formula, symmetry, functional, elastic constant C44 [GPa], Poisson's ratio (Hill average), longitudinal speed of sound in a polycrystal [km/s], transverse speed of sound in a polycrystal [km/s], elastic Debye temperature [K]
BInNP, P3m1, MACE-MPA-0 (machine-learned potential), 27.48, 0.283, 5.067, 2.786, 381.7